When Tl2MoBr6 [I4/m] is calculated with r2SCAN+U+rVV10, the Bader partial charge averaged over Tl sites is 0.73 e, the Bader partial charge averaged over Mo sites is 1.71 e and the Bader partial charge averaged over Br sites is -0.53 e.